| crystal | case | method | remark | ordinary component of the high-frequency dielectric tensor, E ⊥ c | ε$_{∞}$,∥ |
|---|---|---|---|---|---|
| lanthanum-doped wurtzite Al$_{0.67}$Sc$_{0.33}$N (4.17% of cation sites) | stress-free, Al$_{30}$Sc$_{16}$La$_{2}$N$_{48}$ SQS supercell, one configuration | r²SCAN+rVV10 | this method missed its lab check | 5.22 | 5.39 |